Simulation summary

r2SCAN+D3(BJ) run on C2MgN2Se2 (P21/c, no. 14), under an applied pressure of 3 GPa finished: hole conductivity effective mass (directional harmonic mean) = 0.798 m_0
DFT (r2SCAN) run on manganese mononitride (I4/mmm, no. 139), biaxial ε∥ = +2%, (100) plane finished: average volume per atom = 9.5 Å³ per atom
r2SCAN+D3(BJ) run on C9H7N3 (P-1) finished: cell parameter a = 3.806 Å, b lattice parameter = 8.661 Å, unit-cell parameter c = 12.01 Å, density = 1.344 g/cm^3, mean nearest-neighbour (NN) spacing = 1.144 Å
SevenNet-0 (machine-learned potential) run on zirconium nickel tin half-Heusler finished: bulk elastic modulus = 116 GPa
DFT (PBEsol) run on Tl2RuCl2Br4 (C2/m, no. 12) finished: magnetization M = 0.22 μB per atom
DFT (PBEsol) run on intermetallic Ni3In4Sn (P4mm, no. 99), +0.75% uniaxial strain parallel to [110] finished: E(ε) − E(0) = 0.242 meV/atom, axial stress under uniaxial loading (tensile positive) = 0.703 GPa
DFT (r2SCAN) run on trizinc diantimonide (P-3m1, no. 164) finished: average volume per atom = 22.1 Å³ per atom
PET-MAD-S 1.6 (machine-learned potential) run on ordered Ge1.5Si1.5N4 (R3, no. 146), +1.5% uniaxial strain parallel to [0001] finished: average volume per atom = 10.5 Å³ per atom
DFT (PBEsol) run on Ta5Ge2C3 (R-3m, no. 166) finished: average volume per atom = 13.3 Å³ per atom
hybrid DFT (HSE06) run on Ga5InP4Sb2 (Pmm2) finished: theoretical electronic band gap = 1.02 eV
DFT (r2SCAN) run on ordered Ga0.2Al0.8P0.2As0.8 (Imm2, no. 44) finished: hole conductivity effective mass (directional harmonic mean) = 0.282 m_0, VRH shear modulus G = 46.92 GPa, aggregate Young's modulus Y (VRH) = 117.4 GPa, VRH Poisson's ratio = 0.251, estimated Vickers hardness (empirical correlation) = 7.085 GPa
PET-OMat-S (machine-learned potential) run on intermetallic VPt8 (I4/mmm, no. 139) finished: lowest ω_opt(Γ) (< 0 if imaginary) = 88.73 cm-1